Computed values

[DFT-HSE06] MoPt2-type Pt₂W(010) surface, slab thickness = 3.9 Å: vacuum work function = 5.4 eV
[r2SCAN+SOC] MgAg2Zn [Fm-3m], (110) surface, 11.3 Å film: vacuum work function = 4.3 eV
[r2SCAN+rVV10] NbFeGe [Pnma], (010) surface, 7.6 Å film: vacuum work function = 4.5 eV
[HSE03+SOC] tetragonal PtCoW₂(100) surface [I4/mmm], slab thickness = 3.8 Å: vacuum work function = 4.7 eV
[DFT-HSE06] LaNi2Ga [R-3m], (11-20) surface, 12.4 Å film: vacuum work function = 3.5 eV
[r2SCAN+SOC] SrYAu2Zn2 [P-3m1], (11-20) surface, 9.1 Å film: vacuum work function = 3.4 eV
[DFT-PBEsol] tetragonal Au₃Ni₄(100) surface [I4/mmm], slab thickness = 6.9 Å: vacuum work function = 4.9 eV
[r2SCAN+SOC] MgHfSn2 [R-3m], (10-10) surface, 5.7 Å film: vacuum work function = 3.8 eV
[DFT-r2SCAN] tetragonal Ni₈Mo(100) surface [I4/mmm], slab thickness = 11.2 Å (remark: doubtful: the cells may be in different spin or electronic states, so their differences needn't come from the stated change): vacuum work function = 4.8 eV
[r2SCAN+D3(BJ)+SOC] Ba3Sr [C2/m], (100) surface, 9.2 Å film: vacuum work function = 2.3 eV
[TM] TcSr₂O₄, film with its surfaces parallel to the (001) planes, ~13 Å thick, outermost Sr replaced by Pb: vacuum work function = 2.7 eV
[DFT-r2SCAN] tetragonal BiTi [P4/nmm], atomically thin sheet, 2 ML: vacuum work function = 4.3 eV
[r2SCAN+SOC] tetragonal Sn₃IrLa(100) surface [I4mm], slab thickness = 9.5 Å: vacuum work function = 4.1 eV
[DFT-r2SCAN] orthorhombic Ga₅Rh₆Sc(010) surface [Cmmm], slab thickness = 6.4 Å: vacuum work function = 4.8 eV
[DFT-HSE06] orthorhombic In₃Ir(110) surface [Pnma], slab thickness = 8.3 Å: vacuum work function = 4.1 eV
[DFT-r2SCAN] orthorhombic AuCaSr₂(010) surface [Pnma], slab thickness = 20.6 Å: vacuum work function = 2.6 eV